Computed values

Nb$_{2}$S$_{10}$TaV (space group Pm) / rVV10 / highest zone-centre vibration of the computed cell: 588.1 cm⁻¹ / hole mass (harmonic mean over directions): 1.371 m_e